wurtzite AlN (P63mc), H on N's site, charge -1, 1 unpaired electron, H relaxed off the site, like an interstitial beside a vacancy by r2SCAN meta-GGA => distance from H to Al (the 5th nearest Al among the neighbors of H and of its starting site) 2.45 Å, stretching force constant between H and Al (the 5th nearest Al among the neighbors of H and of its starting site) -1.1 eV/Å², distance from H to N (the 4th nearest N among the neighbors of H and of its starting site) 2.48 Å, stretching force constant between H and N (the 4th nearest N among the neighbors of H and of its starting site) 2.4 eV/Å², distance from H to Al (the 6th nearest Al among the neighbors of H and of its starting site) 3.15 Å, stretching force constant between H and Al (the 6th nearest Al among the neighbors of H and of its starting site) 0.0 eV/Å²